First-principles data

Task: estimate the MACE-MPA-0+D3(BJ) (machine-learned potential) result for cubic Cs2RbIrO6 in Fm-3m, No. 225.
Answer: lowest zone-center optical phonon frequency (negative if imaginary) -64.51 1/cm